DFT-PBEsol gives the (010) surface of MgSnZn2O4 [Cm] (6.7 Å film) an ionization potential of 4.70 eV.
r2SCAN+D3(BJ) gives a sheet of HgTeSe2 [C2/m] (5 layers) an ionization potential of 5.20 eV.
DFT (r2SCAN) gives a (11-20) slab of BaBi2O6 [P-31m] (5.6 Å film) an ionization potential of 7.44 eV.
WC gives the (001) surface of α-cristobalite BeF2 [P41212] (8.3 Å film) an ionization potential of 8.55 eV.
DFT-PBEsol gives a (1 1 0) slab of FeBi2F8 [C2/m] (11.5 Å film) an ionization potential of 3.73 eV.
DFT (r2SCAN) predicts that the (11-20) surface of CsLuTe2 [P63/mmc] (4.4 Å film) has an ionization potential of 4.96 eV.
r2SCAN+SOC gives the (110) surface of MgTiIrAl [F-43m] (4.4 Å film) an ionization potential of 4.17 eV.
r2SCAN+rVV10 gives a sheet of ScSbSe2Te [Cm] (2 layers) (remark: doubtful) an ionization potential of 4.80 eV.
WC gives a (001) film of NbGaF6 (about 13 Å thick (on the ordered crystal's own axes)) an ionization potential of 7.35 eV.
DFT (r2SCAN) predicts that a (0 0 1) slab of La2GaN3 [C2/c] (11.9 Å film) has an ionization potential of 4.01 eV.
WC gives a (0 1 0) slab of Ag2TlAsS4 [I222] (13.6 Å film) (remark: doubtful: the cells may differ in a second way, such as a distortion that only some of them made, so their differences needn't come from the stated change) an ionization potential of 5.12 eV.
sX-LDA predicts that the (110) surface of MgCd2Te3 [Cmc21] (9.0 Å film) has an ionization potential of 6.15 eV.
hybrid DFT (HSE06) gives substitutional Sn on the Pb site in a sheet of CaPb2O2Cl2 (1 in 10) (remark: doubtful) an ionization potential of 6.42 eV.
DFT-PBEsol gives a (0 0 1) slab of zirconium(IV) oxide [C2/m] (13.0 Å film) an ionization potential of 8.04 eV.
DFT-PBEsol predicts that a (11-20) slab of Ga3AlN4 [R3m] (6.3 Å film) has an ionization potential of 5.83 eV.
HSEsol gives a (1 0 0) slab of CsPb2F5 [I4/mmm] (4.7 Å film) (remark: doubtful: the cells may differ in a second way, such as a distortion that only some of them made, so their differences needn't come from the stated change) an ionization potential of 6.69 eV.